At the r2SCAN+rVV10 level, a Bi substitutional on Mg (site 2 of 2) in Mg₂SSe₄Zn₃ in R3m (substituted fraction x = 1/8) shows a substitution energy of 4.29 eV.
At the AM05 level, a Hf substitutional on La in La₂Mg₆Si₃ in P31m (substituted fraction x = 1/12) shows a density of states within about 0.4 eV of the Fermi level of 0.257 states/eV per atom.
At the r2SCAN level, NaCl-type PPu shows a largest spin moment on one atom of 4.692 μB. Measurements on it find an ordered moment of 0.71 μB (for Pu).
According to vdW-DF-cx, a neutral Pd-on-Sn antisite in Pd3AuSn2Sb6 in R-3 (24-atom cell, from the pure elements) (remark: doubtful: it includes the strain energy of another functional's geometry) has a defect formation energy of 0.77 eV.
At the MS0 level, TaNbW2 in F-43m shows a density of states within about 0.4 eV of the Fermi level of 0.690 states/eV per atom.
At the r2SCAN level, neutral K on the Ag site in Ag₃KRb₂Sb₂ in R-3m (32-atom supercell, elemental reference states) shows a defect formation energy of 0.45 eV.
At the HSE06 level, C₂HfS₂Sc₃(11-20) in P3m1 (thickness t = 6.8 Å) shows a density of states within about 0.2 eV of the Fermi level of 0.217 states/eV per atom.
According to PET-MAD-S 1.6 (machine-learned potential), BeMgPo₂ in P-4m2 has a volume of 30.6 Å³/atom.
At the PBEsol level, CdHg₃S₈Sn₄ in P-3m1 shows a volume of 24.8 Å³/atom.
According to r2SCAN+D3(BJ)-ATM+SOC, a neutral B interstitial in Sr4ZnIn in P4/mmm (24-atom cell) has a density of states within about 0.4 eV of the Fermi level of 0.748 states/eV per atom.
At the BEEF-vdW level, substitutional Nb in hcp Al in P6₃/mmc (2.08% Nb-doped) (remark: doubtful: the k-mesh, or the interpolation on it, may be too coarse) shows a density of states within about 0.4 eV of the Fermi level of 0.414 states/eV per atom.
According to SevenNet-0 (machine-learned potential), a Co substitutional on Cu in CuRh₂Zr in Fm-3m (substituted fraction x = 1/8) has a substitution energy of 0.66 eV.
According to r2SCAN-L, a Na substitutional on Si in L12 Ni₃Si (substituted fraction x = 1/8) (remark: doubtful: the cells may be in different spin or electronic states, so their differences needn't come from the stated change) has a density of states within about 0.4 eV of the Fermi level of 0.727 states/eV per atom.
According to HSE06, Ga₆HfNb₄Ti in C2/m has a calculated band gap of 0.00 eV.
At the HSE06 level, KRhTe₂(11-20) in R3m (thickness t = 8.2 Å) shows a calculated smallest direct gap of 0.933 eV.
According to PBEsol, Ca₄La in R-3m has a density of states within about 0.2 eV of the Fermi level of 1.475 states/eV per atom, a shear modulus (Hill average) of 9.45 GPa, a Young's modulus (Hill average) of 24.46 GPa, an elastic constant C11 of 38.12 GPa, an elastic constant C12 of 12.80 GPa and an elastic constant C13 of 10.39 GPa.
According to SevenNet-0 (machine-learned potential), Si3CO8 in C2 has a volume of 14.5 Å³/atom.
According to r2SCAN, CoRhPtAl4 in C2/m has a density of 7.806 g/cm³, a mean distance to the nearest neighbour of 2.456 Å, a lattice constant a of 13.51 Å, a lattice constant b of 4.139 Å, a lattice constant c of 7.183 Å and a β of the conventional cell of 100.1 °.
According to rVV10, a nanosheet of Se₈VZr₃ in R-3m (2-layer stack) has a work function of 5.63 eV.
At the r2SCAN+D3(BJ) level, Pd₃PtSe₆Te₂ in P1 shows a density of states within about 0.4 eV of the Fermi level of 0.382 states/eV per atom and an energy of mixing from PtPd3Te8 and PtPd3Se8 in the C2/m structure of 1.641 meV/atom.
At the MACE-MPA-0+D3(BJ) (machine-learned potential) level, As₄CdGeIn₂ in I-42m shows a bulk modulus of 59 GPa.
According to r2SCAN, Y8FeSb3Te3Se in R-3m has a density of states within about 0.4 eV of the Fermi level of 0.531 states/eV per atom and an energy of mixing from Y8FeSb3Te4 and Y8FeSb3Se4 in the R-3m structure of 43.36 meV/atom.
According to r2SCAN, a Ga substitutional on In (next to 2 In, 6 La and 4 Rh) in In₃La₂Rh₂ in C2/m (8.33% Ga-doped) has a density of states within about 0.4 eV of the Fermi level of 0.605 states/eV per atom.
According to r2SCAN+rVV10, a neutral S vacancy (site 2 of 3) in W3MoS6Se2 in P-6m2 (36-atom cell) has a mean outward shift of the defect site's first shell of neighbours of -0.046 Å and a largest shift of a host atom of 0.047 Å.
According to PBEsol, AlAuLa(100) in Imm2 (thickness t = 6.9 Å) has a density of states within about 0.2 eV of the Fermi level of 0.771 states/eV per atom.
At the r2SCAN level, HfO₄Zn₂(010) in Pbam (thickness t = 14.4 Å) shows an electron affinity of 2.79 eV.
According to HSE06, a (110) film of Fr2Se (about 15 Å thick) has a calculated smallest direct gap of 1.998 eV.
According to MS-B86bl, CoMoNi₂Si₅ in I-4m2 has a density of states within about 0.4 eV of the Fermi level of 0.413 states/eV per atom.
According to LDA, a neutral Mg interstitial in Mg2Rh2Zn in P4/mbm (40-atom cell) has a density of states within about 0.4 eV of the Fermi level of 0.387 states/eV per atom.
According to r2SCAN, AgAt(110) in F-43m (thickness t = 7.0 Å) has a surface energy of 0.09 J/m2.
At the PBEsol level, neutral Nb on the W site (next to 4 Nb and 4 W) in NbW₃ in Fm-3m (W-rich limit, 32-atom supercell) shows a defect formation energy of 0.24 eV.
According to HSE06, a neutral Se vacancy (next to 2 Mo and 1 V) in a sheet of PtVMoSe6 (27-atom cell) has a density of states within about 0.4 eV of the Fermi level of 0.216 states/eV per atom.